DFT results

RbMg2Sb2 (space group I4/mmm, no. 139)
functional: r²SCAN
formation energy: -0.57 eV per atom

Sc2TiGeC2 (space group P6_3/mmc, no. 194)
functional: r²SCAN
formation energy: -0.79 eV per atom

ZnB28N28 (space group P321, no. 150)
functional: r²SCAN+D4
formation energy: -1.34 eV per atom

YRhGeH2 (space group P63/mmc)
functional: r²SCAN
formation energy: -0.74 eV per atom